First-principles data

PbGe3 [R-3m] by r2SCAN meta-GGA (remark: without LO-TO splitting) => highest optical phonon frequency at Γ 262 cm^-1
Cd2Si2PSbAs2 [No. 5], -1% strain applied along the [010] axis by DFT-LDA => strain energy 0.484 meV atom⁻¹, longitudinal stress in uniaxial tension (+) or compression (−) -0.641 GPa
Ta2PtPd [No. 65] by HSE06 hybrid DFT => volume 16.0 Å³ per atom
InAl4AsSb4 [No. 160] by DFT (PBEsol) => elastic constant C44 24.62 GPa, ν (Hill average) 0.281, hardness (Vickers, empirical estimate) 4.140 GPa, longitudinal wave speed cL in a polycrystal 4.463 km/s, transverse wave speed cT in a polycrystalline solid 2.465 km/s, elastic-constant Debye temperature TD 266.6 K
LaIrGa3 [I4mm] by r2SCAN meta-GGA => 300 K lattice-scattering resistivity in the basal plane 29.21 μΩ-cm, phonon-limited electrical resistivity ρc at 300 K 53.91 μΩ-cm, electron-phonon coupling constant λ 0.747, mean free path le of conduction electrons at 300 K 4.287 nm
CaRhAl4Si2 [P4/mmm], on the lattice of SrRhAl4Si2 by HSE12s => D(E) averaged from about 0.2 eV below to about 0.2 eV above EF 0.178 states/eV per atom
Cs2ScInTe4 [No. 5] by DFT (PBEsol) => lowest q = 0 optical phonon frequency ν_opt (minus sign if imaginary) 24.99 cm^-1, mean electronic dielectric constant ε∞ 5.486, directionally averaged long-wavelength refractive index 2.342
CaPdNiP2 [No. 119], +3.6% strain applied along the [001] axis by r2SCAN meta-GGA => D(E) averaged from about 0.2 eV below to about 0.2 eV above EF 0.469 states/eV per atom, strain energy 10.27 meV atom⁻¹, longitudinal stress in uniaxial tension (+) or compression (−) 5.652 GPa
HfTa2Mo [No. 123], at the lattice parameters of TiTa2Mo by LDA (VWN)+SOC => D(E) averaged from about 0.2 eV below to about 0.2 eV above EF 1.191 states/eV per atom, average vF 4.460 10⁵ m/s
Na2Ga2SSe3 [No. 160] by HSE06+D3(BJ) => calculated energy band gap 0.00 eV
LaPtO4 [No. 2] by DFT (PBEsol) => density 7.812 g/cc, mean nearest-neighbour distance 1.847 angstrom, lattice parameter a 3.981 angstrom, lattice parameter b 4.112 angstrom, unit cell dimension c 5.923 angstrom, ⟨dNN⟩ (Pt site, 4-fold coordination) 1.942 angstrom
BaMgAg2V2O8 [No. 147] by HSE06 hybrid DFT => lowest q = 0 optical phonon frequency ν_opt (minus sign if imaginary) 41.49 cm^-1
SrRhGa [No. 129], +1.5% (001) biaxial strain, out-of-plane dimension fixed by MACE-MPA-0 (machine-learned potential) (remark: without LO-TO splitting) => highest optical phonon frequency at Γ 203 cm^-1
TiIr2Ga [No. 123] by HSE06 hybrid DFT => calculated energy band gap 0.00 eV
rhombohedral BiAlO3 by AM05 => mean electronic dielectric constant ε∞ 5.947, directionally averaged long-wavelength refractive index 2.439, linear birefringence (e-ray index minus o-ray index) -0.079
Al3B2N5 [No. 160] by DFT (PBEsol) => calculated energy band gap 2.95 eV
LaCaSi4 [No. 191] by r2SCAN meta-GGA => density 3.849 g/cc, mean nearest-neighbour distance 2.643 angstrom, lattice parameter a 4.090 angstrom, unit cell dimension c 8.676 angstrom, ⟨dNN⟩ (La site, 6-fold coordination) 3.247 angstrom
YGaAl3N5 [No. 44], (100)-plane biaxial strain: +1% by PBE0 => calculated energy band gap 3.87 eV
SrCa2Bi2 [P-3m1] by DFT (PBEsol) => B0 30 GPa
NbAl2 [No. 191] by HISS+SOC => calculated energy band gap 0.00 eV
NbN [No. 221], at the lattice parameters of NbO by HSE06 hybrid DFT (remark: without LO-TO splitting) => highest optical phonon frequency at Γ 550 cm^-1
HfOSe [No. 129] by DFT (PBEsol) => volume 14.3 Å³ per atom
Si3C2 [No. 8] by HSE06 hybrid DFT => calculated energy band gap 0.00 eV
SrCu2Sn2 [No. 12] by WC => volume 22.0 Å³ per atom